compound & symmetry & theory & result \\
\hline
NaCaBeCl5 & C2/c & r²SCAN+rVV10 & avg. Bader charge (Na) 0.90 e; avg. Bader charge (Ca) 1.60 e; avg. Bader charge (Be) 1.73 e; avg. Bader charge (Cl) -0.85 e \\
CaLaZnSi3 & Fmmm & DFT-r2SCAN & avg. Bader charge (Ca) 1.37 e; avg. Bader charge (La) 1.38 e; avg. Bader charge (Zn) -0.39 e; avg. Bader charge (Si) -0.79 e \\
FePS & Pmn2$_1$ & DFT-r2SCAN & avg. Bader charge (Fe) 0.63 e; avg. Bader charge (P) 0.01 e; avg. Bader charge (S) -0.64 e \\
C$_{14}$H$_{12}$O$_4$ & P-1 & r²SCAN+rVV10 & avg. Bader charge (C) 0.17 e; avg. Bader charge (H) 0.21 e; avg. Bader charge (O) -1.22 e \\
Sn6P2TeSe3 & C2/m & r²SCAN+rVV10 & avg. Bader charge (Sn) 0.86 e; avg. Bader charge (P) -0.99 e; avg. Bader charge (Te) -0.63 e; avg. Bader charge (Se) -0.85 e \\
MgRuSi$_2$ & Cmcm & DFT-r2SCAN & avg. Bader charge (Mg) 1.61 e; avg. Bader charge (Ru) -1.39 e; avg. Bader charge (Si) -0.11 e \\
NiAl2S4 & Imma & DFT-r2SCAN & avg. Bader charge (Ni) 0.87 e; avg. Bader charge (Al) 2.37 e; avg. Bader charge (S) -1.40 e \\
Na2CeCl5 & Cmcm, No. 63 & r²SCAN+U & avg. Bader charge (Na) 0.89 e; avg. Bader charge (Ce) 2.11 e; avg. Bader charge (Cl) -0.78 e \\